DFT results

MS2 predicts that TaTiW2 (Imm2) has a mean density of states in a window of roughly ±0.2 eV centred on E_F of 0.879 states/eV per atom and a Fermi-surface average of v_F of 4.316 10⁵ m/s.